Simulation summary

Within HSEsol, MoNbO₅ (Amm2, orthorhombic) (at a pressure of 6 GPa) is found to have a magnetization M of 0.10 μB per atom.

BaFe₃Mn₄O₁₂ (Im3̄, cubic) was studied in r²SCAN, where its magnetization M equals 0.00 μB per atom.

Within PBEsol, CrNbS₄ (Cmmm, orthorhombic) (ferromagnetic (001) sheets with alternating magnetization) is found to have a magnetization M of 0.00 μB per atom.

Within PBE, Mn₂Te₄Zn (Fd3̄m, cubic) (+1.5% biaxial strain in (111), no Poisson relaxation) is found to have a magnetization M of 1.13 μB per atom.

YCoGe2O7 (Cmme) was studied in PBE+U, where its magnetization M equals 0.00 μB per atom.

Within optB86b-vdW, ordered VS₀.₅Se₁.₅ (P3m1, trigonal) is found to have a magnetization M of 0.27 μB per atom.

Ba2NiAl3O8 (P21) was studied in PBE+U, where its magnetization M equals 0.21 μB per atom.

Within PBE, Cu₅EuKPd₅ (Cmm2, orthorhombic) is found to have a magnetization M of 0.58 μB per atom.

Br₆FeMn (R3, rhombohedral) ((0001) in-plane biaxial strain of +1.2%) was studied in rev-vdW-DF2, where its magnetization M equals 0.12 μB per atom.

A sheet of VSnSe4 (+2% uniaxial strain in its plane, at right angles to a shortest lattice vector, other dimensions held) was studied in r²SCAN (remark: doubtful), where its magnetization M equals 0.15 μB per atom.

Within HSE06, AuCr₄InSe₈ (F4̄3m, cubic) is found to have a magnetization M of 0.86 μB per atom.

Within PBE, magnetite (iron(II,III) oxide) (-1.2% [111] uniaxial strain) (remark: not the ground state; doubtful: the cells may be in different spin or electronic states, so their differences needn't come from the stated change) is found to have a magnetization M of 1.68 μB per atom. In the lab, unstrained Fe3O4 (inverse spinel, Fd-3m) shows a saturation moment per atom of 0.586 μB (low temperature).

KMnP (P4/nmm, tetragonal) ((001) in-plane biaxial strain of +3%) was studied in LDA (remark: not the ground state), where its magnetization M equals 0.52 μB per atom.

Within SCAN, CoCu (Pm3̄m, cubic) (with the lattice vectors of CoPd) is found to have a magnetization M of 1.04 μB per atom.

rutile chromium dioxide (P4₂/mnm, tetragonal) was studied in LDA (remark: not the ground state), where its magnetization M equals 0.00 μB per atom. When CrO2 (P42/mnm) is measured, the saturation moment per atom is 0.667 μB (tetragonal, low temperature).

Within r²SCAN, CoTi (Pm3̄m, cubic) (with the lattice vectors of CoAl) (remark: doubtful) is found to have a magnetization M of 0.44 μB per atom.